Simulation summary

Q: What does PBEsol on HSE06 geometries give for the Mg-vacancy pair (Mg_Hf–V_O) in orthorhombic HfO2 [Pca2_1] (charge -1, spin 1/2, on the O site with 3 Hf at a mean 2.10 Å, about C1 symmetry, nucleus: Hf with 6 O at 2.02 to 2.20 Å, with the most spin) (remark: hardly checked against measurements for such a metal; the electron may be partly the host's own; the orbital term is left out, and may be large; the isotropic part lacks core polarization)?
A: The Hf-177 isotropic HFCC is 171 MHz and the dipolar ¹⁷⁷Hf hyperfine coupling constant T (A∥ = a_iso + 2T) is 9.69 MHz.